Calculated properties

- zinc-blende GaP in F-43m, Ge on P's site, charge 0, spin 1/2, about C1 symmetry, nucleus: P with 4 Ga at 2.35 to 2.37 Å, 3.91 Å from the atom with the most spin: DFT-HSE06 (remark: sensitive to the k-mesh; the isotropic part lacks core polarization) eigenvalue of A(³¹P) closest to zero 0.20 MHz, median-magnitude eigenvalue of A(³¹P) 2.29 MHz, largest-magnitude principal value of the ³¹P hyperfine tensor 62.3 MHz